r2SCAN meta-GGA predicts that Ti solute at the Σ13 (320)/[001] symmetrical tilt grain boundary of fcc Cu (areal solute density 1/0.69 nm⁻²) (remark: not checked against measurements) has a free-surface segregation energy, ΔE_seg^FS, relative to substitutional solute in bulk Cu, with the solute where cleavage leaves it (negative = segregation favored) of 0.21 eV.
r2SCAN meta-GGA gives Bi segregated to the coincidence interface between Cu(111) and Ru(0001) (solute coverage 1 atom per 0.72 nm², 13:12 coincidence cell, 16.1° rotation, Ru strained -2.7% and -2.7%) (remark: not checked against measurements; an idealized interface, with no sites tried inside the Ru; the conductor would break within itself first) a ΔE_seg (free surface) for a solute moving from a bulk Cu substitutional site onto the Cu fracture surface, negative if bound of -2.78 eV.
r2SCAN meta-GGA gives Ta at the Cu/TiN coincidence phase boundary with (111) planes facing each other and Ti-terminated TiN (one impurity atom per 0.66 nm², near-coincidence match of 4:3 surface cells, in-plane rotation 30°, misfit accommodated by straining TiN -2.4% and -2.4%) (remark: not checked against measurements; an idealized interface, with no sites tried inside the TiN; the conductor would break within itself first) a surface segregation energy E_seg^surf relative to substitution in bulk Cu, solute on the TiN fracture surface (negative if bound) of 0.87 eV.
r2SCAN meta-GGA predicts that Mn at the coincidence interface of Cu(111) with Ti(0001) (one solute atom per 0.66 nm², matched at 4:3 surface cells, rotated by 30°, Ti strained by -0.6% and -0.6%) (remark: not checked against measurements; an idealized interface, with no sites tried inside the Ti; the conductor would break within itself first) has a ΔE_seg (free surface) for a solute moving from a bulk Cu substitutional site onto the Cu fracture surface, negative if bound of -0.14 eV.
r2SCAN meta-GGA gives Ru at the coincidence interface between Cu(111) and bcc Ta(110) (solute coverage 1 atom per 0.78 nm², 14:10 coincidence cell, 10.2° rotation, Ta strained 3.1% and -2.7%) (remark: not checked against measurements; an idealized interface, with no sites tried inside the Ta; the conductor would break within itself first) a ΔE_seg (free surface) for a solute moving from a bulk Cu substitutional site onto the Cu fracture surface, negative if bound of 0.13 eV.
r2SCAN meta-GGA predicts that Ti at the coincidence boundary between Cu (111) and hexagonal wurtzite AlN (000-1) terminated by N (one impurity atom per 0.72 nm², near-coincidence match of 13:9 surface cells, in-plane rotation 13.9°, misfit accommodated by straining AlN -2.2% and -2.2%) (remark: not checked against measurements; an idealized interface, with no sites tried inside the AlN; the fracture surfaces are metastable; the conductor would break within itself first; includes a transfer of charge that parted faces wouldn't have) has a surface segregation energy E_seg^surf relative to substitution in bulk Cu, solute on the AlN fracture surface (negative if bound) of -6.00 eV.
r2SCAN+rVV10 gives Co at the coincidence interface of Cu(111) with two sheets of graphene (a single solute atom per 0.66 nm², 12:13 in-plane cell ratio, misoriented by 16.1°, graphene strained -1.5%/-1.5%) (remark: not checked against measurements; an idealized interface, with no sites tried inside the graphene) a ΔE_seg (free surface) for a solute moving from a bulk Cu substitutional site onto the Cu fracture surface, negative if bound of 0.01 eV.
r2SCAN meta-GGA predicts that Bi at the coincidence interface of Cu(111) with N-terminated WC-type TaN(0001) (one solute atom per 0.66 nm², matched at 4:3 surface cells, rotated by 30°, TaN strained by -0.6% and -0.6%) (remark: not checked against measurements; an idealized interface, with no sites tried inside the TaN; the fracture surfaces are metastable) has a surface segregation energy E_seg^surf relative to substitution in bulk Cu, solute on the TaN fracture surface (negative if bound) of -2.83 eV.
r2SCAN meta-GGA gives the S atom at the Cu/Ta2N coincidence interface with Cu(111) parallel to Ta-terminated trigonal Ta2N(0001) (one impurity atom per 0.72 nm², near-coincidence match of 13:9 surface cells, in-plane rotation 13.9°, misfit accommodated by straining Ta2N -1.2% and -1.2%) (remark: not checked against measurements; an idealized interface, with no sites tried inside the Ta2N; the conductor would break within itself first) a ΔE_seg (free surface) for a solute moving from a bulk Cu substitutional site onto the Cu fracture surface, negative if bound of -2.22 eV.
r2SCAN meta-GGA predicts that Pt at the coincidence interface of Cu(111) with β-Si3N4(0001) (one solute atom per 0.50 nm², matched at 9:1 surface cells, rotated by 0°, Si3N4 strained by -0.3% and -0.3%) (remark: not checked against measurements; an idealized interface, with no sites tried inside the Si3N4; the conductor would break within itself first; the fracture surfaces are metastable; includes a transfer of charge that parted faces wouldn't have) has a surface segregation energy E_seg^surf relative to substitution in bulk Cu, solute on the Si3N4 fracture surface (negative if bound) of 1.05 eV.
r2SCAN meta-GGA gives Al at the coincidence interface of Cu(111) with cubic (3C) SiC(111) terminated by Si (one impurity atom per 0.72 nm², near-coincidence match of 13:9 surface cells, in-plane rotation 13.9°, misfit accommodated by straining SiC -1.4% and -1.4%) (remark: not checked against measurements; an idealized interface, with no sites tried inside the SiC; the conductor would break within itself first; includes a transfer of charge that parted faces wouldn't have) a surface segregation energy E_seg^surf relative to substitution in bulk Cu, solute on the SiC fracture surface (negative if bound) of -0.47 eV.